Ni₆BSi₂ in P31m, neutral Ni vacancy defect (12-fold site), 27-atom supercell / r2SCAN / maximum displacement of a host atom from its unrelaxed position 0.223 Å
LiCdPSe4 in I-4, Zn substituting for Li, 1 in 5 / optB88-vdW (remark: doubtful: it includes the strain energy of another functional's geometry) / ΔE_sub 2.14 eV
MgScPt4Si2 in Amm2 / r2SCAN / density of states within about 0.4 eV of the Fermi energy 0.286 states/eV per atom
Pb₂CdSe₂Te in P3̄m1 / MACE-MPA-0 (machine-learned potential) (remark: without LO-TO splitting) / highest-frequency Γ mode without LO–TO splitting 159 cm-1
Mg₂Sc₂Au₂AgZn in P4̄m2, neutral Sc vacancy defect, 32-atom supercell / r2SCAN / mean outward relaxation of the nearest neighbours around the defect -0.436 Å / maximum displacement of a host atom from its unrelaxed position 1.056 Å
MgFe₆P₄ in P6̄m2 / MS2 / density of states within about 0.4 eV of the Fermi energy 0.651 states/eV per atom
TiV₂Ir in Ama2 / PBEsol / lowest zone-centre optic mode frequency (negative when imaginary) 134.1 cm-1
Ge₂ZrF₈ in C2/m / r2SCAN+rVV10 (remark: doubtful) / electron band mass 1.85 m0
Y₅Ge₃ in Fmmm / r2SCAN+rVV10 / density of states within about 0.4 eV of the Fermi energy 0.879 states/eV per atom
La₂Ni₃Ga₂ in P2₁/m, Ga-site In, 1 out of 8 / r2SCAN+SOC / density of states within about 0.4 eV of the Fermi energy 0.661 states/eV per atom
Mg9In2Sn in P4/mmm, neutral In interstitial, 24-atom cell / r2SCAN / density of states within about 0.4 eV of the Fermi energy 0.363 states/eV per atom
TiPdAu(110) in I4mm, film 9.4 angstroms in thickness / PBEsol / electron work function 4.70 eV